First-principles data

formula & symmetry & system & theory & remark & result \\
\hline
ZrSiO4 (zirconium silicate) & #141 & complex of interstitial hydrogen and interstitial hydrogen, charge -1, spin 1/2, about C1 symmetry, nucleus: O with 1 Si at 1.61 Å and 2 Zr at 2.22 to 2.23 Å, 2.23 Å from the atom with the most spin & PBEsol on HSE06 geometries & this charge is never the stable one & ¹⁷O A_iso 3.20 MHz; anisotropic part b of the ¹⁷O hyperfine interaction (A∥ = a_iso + 2b) -0.56 MHz; integrated spin magnetization in the atom's Voronoi volume 0.015 electrons \\
argutite (germanium dioxide) & - & complex of gallium on the germanium site and gallium on the germanium site, charge 0, spin 1, about Cs symmetry, nucleus: O with 1 Ge at 1.93 Å and 2 Ga at 2.04 to 2.06 Å, with the most spin & DFT-HSE06 & - & ¹⁷O A_iso -26.8 MHz; anisotropic part b of the ¹⁷O hyperfine interaction (A∥ = a_iso + 2b) -64.9 MHz; nuclear quadrupole coupling constant of ¹⁷O -12.6 MHz; asymmetry parameter of the electric-field-gradient (EFG) tensor 0.27; integrated spin magnetization in the atom's Voronoi volume 0.858 electrons; s-projected spin magnetization within the atom's PAW sphere 0.013 electrons \\
β-gallium oxide & #12 & complex of sulfur on the oxygen site and a missing gallium atom, charge 0, spin 1/2, on the Ga site with 4 O at a mean 1.84 Å and the O site with 3 Ga at a mean 1.87 Å, about C1 symmetry, nucleus: O with 1 S at 1.60 Å and 1 Ga at 2.02 Å, 1.6 Å from the atom with the most spin & r²SCAN on HSE06 geometries & a lower, rearranged state exists; in a test radical the isotropic part was over 25% off the all-electron value & ¹⁷O A_iso -27.7 MHz; anisotropic part b of the ¹⁷O hyperfine interaction (A∥ = a_iso + 2b) -20.5 MHz \\
m-zirconia & - & complex of nitrogen on the oxygen site and yttrium on the zirconium site, charge +1, spin 1/2, on the O site with 3 Zr at a mean 2.09 Å, about C1 symmetry, nucleus: O with 3 Zr at 2.08 to 2.17 Å, 2.63 Å from the atom with the most spin & DFT-HSE06 & - & ¹⁷O A_iso -4.96 MHz; anisotropic part b of the ¹⁷O hyperfine interaction (A∥ = a_iso + 2b) -4.77 MHz; nuclear quadrupole coupling constant of ¹⁷O 0.66 MHz; asymmetry parameter of the electric-field-gradient (EFG) tensor 0.88; integrated spin magnetization in the atom's Voronoi volume 0.029 electrons; s-projected spin magnetization within the atom's PAW sphere 0.001 electrons \\
anatase TiO2 & I41/amd & Y on Ti's site next to Y on Ti's site, charge -1, spin 1/2, about C1 symmetry, nucleus: O with 2 Ti at 2.05 to 2.25 Å and 1 Y at 2.37 Å, with the most spin & DD-PBE0 on HSE06 geometries & - & ¹⁷O A_iso -40.6 MHz; anisotropic part b of the ¹⁷O hyperfine interaction (A∥ = a_iso + 2b) -128 MHz; nuclear quadrupole coupling constant of ¹⁷O -14.4 MHz; integrated spin magnetization in the atom's Voronoi volume 0.874 electrons \\
monoclinic hafnium oxide & #14 & complex of nitrogen on the oxygen site and tantalum on the hafnium site, charge +1, spin 1/2, on the O site with 3 Hf at a mean 2.08 Å, about C1 symmetry, nucleus: O with 3 Hf at 2.03 to 2.16 Å, 2.8 Å from the atom with the most spin & PBEsol on HSE06 geometries & this charge is never the stable one & ¹⁷O A_iso -8.07 MHz; anisotropic part b of the ¹⁷O hyperfine interaction (A∥ = a_iso + 2b) -6.43 MHz; nuclear quadrupole coupling constant of ¹⁷O 0.78 MHz; integrated spin magnetization in the atom's Voronoi volume 0.040 electrons \\
HfZrO4 & Pc & Al on Zr's site next to Ta on Hf's site, polar orthorhombic phase, Hf and Zr in alternate (001) planes, charge +1, spin 1/2, about C1 symmetry, nucleus: O with 1 Al at 1.96 Å, 1 Hf at 2.32 Å and 1 Zr at 2.48 Å, with the most spin & PBEsol on HSE06 geometries & a lower, rearranged state exists & ¹⁷O A_iso -27.5 MHz; anisotropic part b of the ¹⁷O hyperfine interaction (A∥ = a_iso + 2b) -92.7 MHz; nuclear quadrupole coupling constant of ¹⁷O -9.10 MHz; integrated spin magnetization in the atom's Voronoi volume 0.621 electrons \\
α-quartz silica & - & complex of sulfur on the oxygen site and tin on the silicon site, charge -1, spin 1/2, about C1 symmetry, nucleus: O with 2 Si at 1.60 to 1.62 Å, 4.34 Å from the atom with the most spin & r²SCAN on HSE06 geometries & in a test radical the isotropic part was over 25% off the all-electron value & ¹⁷O A_iso -6.44 MHz; anisotropic part b of the ¹⁷O hyperfine interaction (A∥ = a_iso + 2b) -1.42 MHz \\
cubic yttrium oxide & - & complex of zirconium on the yttrium site and interstitial hydrogen, charge -1, spin 1/2, on the Y site with 6 O at a mean 2.28 Å, about C1 symmetry, nucleus: O with 1 Zr at 2.17 Å and 3 Y at 2.25 to 2.32 Å, 2.17 Å from the atom with the most spin & r²SCAN on HSE06 geometries & in a test radical the isotropic part was over 25% off the all-electron value & ¹⁷O A_iso -10.0 MHz; anisotropic part b of the ¹⁷O hyperfine interaction (A∥ = a_iso + 2b) -3.52 MHz \\
MgO (magnesium oxide) & #225 & complex of lithium on the magnesium site and sodium on the magnesium site, charge -1, spin 1/2, about Cs symmetry, nucleus: O with 6 Mg at 2.11 to 2.17 Å, 2.7 Å from the atom with the most spin & r²SCAN on HSE06 geometries & HSE06, which gave the structure, may spread the hole too far; in a test radical the isotropic part was over 25% off the all-electron value & ¹⁷O A_iso -20.6 MHz; anisotropic part b of the ¹⁷O hyperfine interaction (A∥ = a_iso + 2b) -22.3 MHz \\
HfSiO4 (hafnium silicate) & #141 & complex of nitrogen on the oxygen site and a silicon-on-hafnium antisite defect, charge -2, spin 1/2, about C1 symmetry, nucleus: O with 1 Si at 1.60 Å and 1 Hf at 2.01 Å, 2.55 Å from the atom with the most spin & PBEsol on HSE06 geometries & - & ¹⁷O A_iso -13.7 MHz; anisotropic part b of the ¹⁷O hyperfine interaction (A∥ = a_iso + 2b) -3.34 MHz; nuclear quadrupole coupling constant of ¹⁷O -3.15 MHz; integrated spin magnetization in the atom's Voronoi volume 0.029 electrons \\
rutile SnO2 & P42/mnm & Zn on Sn's site, charge +2, spin 2, about C2v symmetry, nucleus: O with 1 Zn at 2.08 Å and 2 Sn at 2.19 Å, 2.9 Å from the atom with the most spin, mean of 2 alike & r²SCAN on HSE06 geometries & a lower, rearranged state exists; in a test radical the isotropic part was over 25% off the all-electron value & ¹⁷O A_iso -21.1 MHz; anisotropic part b of the ¹⁷O hyperfine interaction (A∥ = a_iso + 2b) -24.8 MHz \\
alpha-alumina & - & complex of nitrogen on the oxygen site and zirconium on the aluminum site, charge -1, spin 1/2, about C1 symmetry, nucleus: O with 3 Al at 1.81 to 2.04 Å and 1 Zr at 2.22 Å, 2.22 Å from the atom with the most spin & DD-PBE0 on HSE06 geometries & - & ¹⁷O A_iso -8.75 MHz; anisotropic part b of the ¹⁷O hyperfine interaction (A∥ = a_iso + 2b) -3.68 MHz; integrated spin magnetization in the atom's Voronoi volume 0.041 electrons \\
InGaZnO4 (IGZO) & #10 & tungsten on the gallium site, Ga and Zn ordered in rows, charge +1, spin 1, about Cs symmetry, nucleus: O with 1 W at 2.03 Å and 3 In at 2.21 to 2.26 Å, 2.03 Å from the atom with the most spin & r²SCAN on HSE06 geometries & in a test radical the isotropic part was over 25% off the all-electron value & ¹⁷O A_iso -6.03 MHz; anisotropic part b of the ¹⁷O hyperfine interaction (A∥ = a_iso + 2b) 2.58 MHz \\
wurtzite ZnO & P63mc & N on O's site next to interstitial Li, charge +1, spin 1/2, about Cs symmetry, nucleus: O with 4 Zn at 1.93 to 2.00 Å, 3.14 Å from the atom with the most spin & PBEsol on HSE06 geometries & - & ¹⁷O A_iso -10.3 MHz; anisotropic part b of the ¹⁷O hyperfine interaction (A∥ = a_iso + 2b) -10.1 MHz; nuclear quadrupole coupling constant of ¹⁷O 0.51 MHz; integrated spin magnetization in the atom's Voronoi volume 0.061 electrons \\
hexagonal La2O3 & P-3m1 & Cr on La's site, charge -1, spin 2, about C1 symmetry, nucleus: O with 3 La at 2.27 to 2.34 Å, 3.29 Å from the atom with the most spin & DFT-HSE06 & - & ¹⁷O A_iso -1.53 MHz; anisotropic part b of the ¹⁷O hyperfine interaction (A∥ = a_iso + 2b) -0.49 MHz; nuclear quadrupole coupling constant of ¹⁷O 1.03 MHz; asymmetry parameter of the electric-field-gradient (EFG) tensor 0.83; integrated spin magnetization in the atom's Voronoi volume 0.013 electrons; s-projected spin magnetization within the atom's PAW sphere 0.001 electrons \\